With MACE-MPA-0 (machine-learned potential), we obtain for Ge8Si5Sn [Cm] an enthalpy of formation of 0.04 eV atom⁻¹. Calculations on a neutral vacancy on the Sn sublattice (V_Sn) in CoFeSn4 [I422] (24-atom supercell, referenced to the pure elements) with vdW-DF-cx (remark: doubtful: it includes the strain energy of another functional's geometry) yield a formation enthalpy of 1.37 eV. With PET-OMAD-S (machine-learned potential), we obtain for the (100) face of BrCl6Cs2Cu [I4/mmm] (15.0 Å thick film) a γ_surf of 0.09 J m⁻². With HSE06 hybrid DFT, we obtain for As4S3SiY8 [R-3m] a N(E) within ~0.4 eV of E_F of 0.199 states/eV per atom. Calculations on La4AlGa3O12 [P-1] with MACE-MPA-0 (machine-learned potential) yield a Voigt–Reuss–Hill shear modulus of 84.16 GPa, a Young's modulus E in the Hill approximation of 216.4 GPa, a largest normal-mode wavenumber at the simulation cell's Brillouin-zone center of 662.1 cm^-1, a mixing energy relative to LaGaO3 and LaAlO3 in the Pnma structure of 5.328 meV/atom, a VRH Poisson's ratio of 0.286 and a longitudinal acoustic velocity (polycrystalline average) of 6.402 km s⁻¹. Calculations on BaSr2Nb2O8 [R3m] with SevenNet-l3i5+D3(BJ) (machine-learned potential) yield an enthalpy of formation of -2.86 eV atom⁻¹. With HSE06 hybrid DFT, we obtain for the (11-20) face of KO2Sc [P6_3/mmc] (6.4 Å thick film) a conduction band minimum below the vacuum level of 0.73 eV. With r2SCAN meta-GGA, we obtain for the (100) surface of BaSrBiF2 [I4mm] (4.1 Å film) a work function Φ of 3.55 eV. Calculations on BaPb2F5I [P4/nmm] with HISS yield a calculated band-gap energy of 4.35 eV. Calculations on substitutional Zn on the Al site (Zn_Al) in ordered In0.6Al0.4P [C2/m] (1/6 substitution) with vdW-DF2 (remark: doubtful: it includes the strain energy of another functional's geometry) yield a ΔE_sub of 1.03 eV. Calculations on substitutional Gd on the La site (Gd_La) (site 1 of 2) in cubic lanthanum(III) oxide [Ia-3] (1/16 substitution) with DFT (PBEsol) yield a net magnetic moment of the simulation cell (spin only) of 7 μB and a highest spin magnetic moment among all atomic sites of 6.768 μB. With r²SCAN+SOC, we obtain for Au2Sn [I4/mmm] a N(E) within ~0.2 eV of E_F of 0.285 states/eV per atom and an average Fermi velocity of 10.82 10⁵ m/s. Calculations on substitutional Ga on the Al site (Ga_Al) in Al2MgSe4 [P-42m] (1/8 substitution) with GW (G₀W₀@r²SCAN) yield a calculated maximum bandgap in the neighbourhood of the Fermi energy of 3.438 eV and a calculated energy gap between occupied and unoccupied states of 3.438 eV. Calculations on the (110) surface of Au5Ga2Ge2 [C2/m] (10.5 Å film) with PET-OMAD-S (machine-learned potential) yield a γ_surf of 0.63 J m⁻². Calculations on Ba2PdPtS12 [P-1] with r²SCAN-L (remark: doubtful: it includes the strain energy of another functional's geometry) yield an enthalpy of formation of -0.68 eV atom⁻¹. Calculations on Fe substituting for Ru in Ta6CrRu [I4/mmm] (1 in 4) with HSE12s yield a N(E) within ~0.4 eV of E_F of 0.566 states/eV per atom. With SevenNet-0 (machine-learned potential), we obtain for the (010) face of ClO3SeTb [Pnma] (7.0 Å thick film) a γ_surf of 0.33 J m⁻². Calculations on the (110) face of Hg2CuTi-type CoGeMn2 (8.0 Å thick film) with r2SCAN meta-GGA yield a N(E) within ~0.2 eV of E_F of 0.520 states/eV per atom and a highest spin magnetic moment among all atomic sites of 3.729 μB. Calculations on the (010) face of BeHg4Te5 [Cm] (8.9 Å thick film) with HSEsol yield a calculated band-gap energy of 1.48 eV. With DFT (PBEsol), we obtain for a film with its surfaces parallel to the (0001) planes of MoRu2 (≈13 Å thick, Ru → Co substitution at the outermost Ru sites) an average nearest-neighbor distance of 2.534 Å, a thickness between the outermost atoms of 10.37 Å and a substituent–host nearest-neighbor distance in the film of 2.481 Å. Calculations on AgAl4Cu3Pt2Rh2Ti4 [I-42m] with HISS+SOC yield a N(E) within ~0.4 eV of E_F of 0.401 states/eV per atom. With HISS, we obtain for the (001) face of Nb2Sn [I4/mmm] (9.1 Å thick film) a N(E) within ~0.2 eV of E_F of 0.696 states/eV per atom. With r²SCAN+SOC, we obtain for a neutral C vacancy (next to 1 Ti and 5 Zr) in Zr2TiC2 [C2/m] (30-atom cell) a N(E) within ~0.4 eV of E_F of 0.503 states/eV per atom. With r2SCAN meta-GGA, we obtain for the (110) surface of TiNiCuAl [F-43m] (8.3 Å film) a calculated band-gap energy of 0.00 eV. Calculations on the (11-20) face of AcCuF6 [R-3m] (3.6 Å thick film) with r2SCAN meta-GGA yield a net magnetization of 0.25 μ_B/atom. Calculations on a neutral vacancy on the Ge sublattice (V_Ge) in Al4Ge2La2Rh [C2/m] (36-atom simulation cell) with r2SCAN meta-GGA yield an average nearest-neighbor outward relaxation at the defect site of 0.009 Å and a maximum displacement of a host atom from its unrelaxed position of 0.079 Å. Calculations on the (001) face of Ca3CuRh [Pmmn] (12.9 Å thick film) with r2SCAN meta-GGA yield a γ_surf of 0.64 J m⁻². Calculations on Al3Pt [Pnma] with mBEEF (remark: doubtful) yield a N(E) within ~0.4 eV of E_F of 0.236 states/eV per atom. Calculations on substitutional Po on the Te site (Po_Te) in a sheet of Se6TeTi2 (1/5 substitution) with mBEEF yield a conduction band minimum below the vacuum level of 5.37 eV. Calculations on the (001) surface of HfTaGe [P4/nmm] (14.8 Å film) with r2SCAN meta-GGA yield an average nearest-neighbor distance of 2.737 Å, a vertical distance between the film's topmost and bottommost nuclei of 12.29 Å and a separation of the closest pair of atoms of 2.711 Å. Calculations on the (001) face of stannic oxide [Fd-3m] (6.7 Å thick film) with DFT-LDA yield a γ_surf of 1.09 J m⁻². With HSE06 hybrid DFT, we obtain for Au2Zr [I4/mmm] (remark: doubtful: it includes the strain energy of another functional's geometry) an enthalpy of formation of -0.61 eV atom⁻¹.